First-principles data

Task: estimate the r2SCAN's bands fitted to HSE06's (with spin-orbit coupling) result for ZnAl2Se2S2 (C2).
Answer: Eg of the adopted band structure in HSE06 with spin-orbit interaction 3.53 eV

Q: What does r2SCAN's bands fitted to HSE06's (with spin-orbit coupling) give for K5AgI4 (I4/mmm)?
A: The Eg of the adopted band structure in HSE06 with spin-orbit interaction is 2.07 eV.

Task: estimate the r2SCAN's bands fitted to HSE06's (with spin-orbit coupling) result for ordered AgIn0.5Ga0.5Se2 (I-4).
Answer: Eg of the adopted band structure in HSE06 with spin-orbit interaction 1.12 eV

Q: What does r2SCAN's bands fitted to HSE06's (with spin-orbit coupling) give for ordered ZnSe0.8S0.2 (R3m)?
A: The Eg of the adopted band structure in HSE06 with spin-orbit interaction is 2.24 eV.

Q: What does r2SCAN's bands fitted to HSE06's (with spin-orbit coupling) give for AgMg2InSe4 (Cm)?
A: The Eg of the adopted band structure in HSE06 with spin-orbit interaction is 1.15 eV.

Q: What does r2SCAN's bands fitted to HSE06's (with spin-orbit coupling) give for NbSe2Br2 (P-1)?
A: The Eg of the adopted band structure in HSE06 with spin-orbit interaction is 1.84 eV.

Task: estimate the r2SCAN's bands fitted to HSE06's (with spin-orbit coupling) result for SnSiO3 (R-3).
Answer: Eg of the adopted band structure in HSE06 with spin-orbit interaction 2.01 eV

Task: estimate the r2SCAN's bands fitted to HSE06's (with spin-orbit coupling) result for NaSb3O4Br2 (Amm2).
Answer: Eg of the adopted band structure in HSE06 with spin-orbit interaction 2.34 eV

Task: estimate the r2SCAN's bands fitted to HSE06's (with spin-orbit coupling) result for ilmenite CdSnO3 (R-3).
Answer: Eg of the adopted band structure in HSE06 with spin-orbit interaction 2.79 eV

Task: estimate the r2SCAN's bands fitted to HSE06's (with spin-orbit coupling) result for Ag2ZnSnTe4 (I-4).
Answer: Eg of the adopted band structure in HSE06 with spin-orbit interaction 0.69 eV

Task: estimate the r2SCAN's bands fitted to HSE06's (with spin-orbit coupling) result for tetragonal SrWO4.
Answer: Eg of the adopted band structure in HSE06 with spin-orbit interaction 6.01 eV

Task: estimate the r2SCAN's bands fitted to HSE06's (with spin-orbit coupling) result for GaAl2N3 (Cmc21) (temperature: 600, bands: hse06, carriers: holes, doping: 19).
Answer: Eg of the adopted band structure in HSE06 with spin-orbit interaction 4.78 eV

Task: estimate the r2SCAN's bands fitted to HSE06's (with spin-orbit coupling) result for MgSnP2 (I-42d).
Answer: Eg of the adopted band structure in HSE06 with spin-orbit interaction 2.09 eV

Task: estimate the r2SCAN's bands fitted to HSE06's (with spin-orbit coupling) result for Mg2VN3 (Cmc21).
Answer: Eg of the adopted band structure in HSE06 with spin-orbit interaction 3.04 eV

Task: estimate the r2SCAN's bands fitted to HSE06's (with spin-orbit coupling) result for MgHgTe2 (R3m).
Answer: Eg of the adopted band structure in HSE06 with spin-orbit interaction 0.70 eV

Task: estimate the r2SCAN's bands fitted to HSE06's (with spin-orbit coupling) result for Ga4GeAs2Se (I-42m).
Answer: Eg of the adopted band structure in HSE06 with spin-orbit interaction 1.29 eV